Calculated properties

CaBiMn2GaO8 (No. 11), (100) face by r²SCAN+rVV10 => ionization energy 4.76 eV
ThMo6Se8 (No. 148), (11-20) face by r2SCAN => ionization energy 5.20 eV
CsAuIn2S4 (No. 164), (01-11) face by r²SCAN+rVV10 => ionization energy 4.69 eV
ordered inverse spinel Mg2MnO4, (110) face by r2SCAN => ionization energy 5.77 eV
RhVO4 (No. 109), (100) face by r²SCAN+U => ionization energy 6.31 eV
BeReON2H (R3m), (11-20) surface by r²SCAN+rVV10 => ionization energy 5.20 eV
RhAsSe (P213), (100) surface by r²SCAN+rVV10 => ionization energy 5.18 eV
Cs6PtGa4S10 (No. 12), (001) face by r2SCAN => ionization energy 3.48 eV
Li3Pr2(BO3)3 (No. 14), (100) face by r2SCAN (remark: 4f levels left out) => ionization energy 5.11 eV
TlLaMgTeO6 (No. 129), (001) face by r²SCAN+rVV10 => ionization energy 4.89 eV
Nd(OH)3 (No. 176), (10-10) face by r2SCAN (remark: 4f levels left out) => ionization energy 5.93 eV
CuBe3AlO5 (P63mc), (10-10) surface by r²SCAN+U => ionization energy 4.84 eV